Simulation summary

We ran r2SCAN+rVV10 on Eu2SiSe4 (#4) and found that its largest atomic moment is 6.89 μB, its magnetisation is 0.88 T and its lead of parallel spins over the best other order is 1 meV per magnetic atom.
We ran r2SCAN+rVV10 on CsRbO (#10) and found that its formation energy is -1.13 eV per atom.
When KC2N3 (potassium dicyanamide) (#146) is calculated with r2SCAN, the density is 2.22 g/cm³, the energy above competing phases is 49 meV/atom and the cohesive energy is 5.28 eV/atom.
We ran the learned potential PET-OMATPES, at its own relaxed structure and not DFT's on Na5Bi4Se9 (C2/m) and found that its volume in a learned potential, at its own relaxed structure is 26.69 Å³ per atom, its formation energy in a learned potential, at its own relaxed structures is -0.861 eV per atom and its energy above rivals in a learned potential, at its own relaxed structures is 19 meV per atom.